Simulation summary

* Mg2Ni3Al2 in I4/mmm: RPA on RPBE's orbitals, for r2SCAN's lowest face surface energy in the random phase approximation 0.90 J m⁻²
* RhAl2 in Fm-3m: RPA on RPBE's orbitals, for r2SCAN's lowest face surface energy in the random phase approximation 1.41 J m⁻²
* RaTe in Fm-3m: RPA on RPBE's orbitals, for r2SCAN+rVV10's lowest face surface energy in the random phase approximation 0.34 J m⁻²
* layered α-LiAlO2: RPA on RPBE's orbitals, for r2SCAN's lowest face surface energy in the random phase approximation 1.09 J m⁻²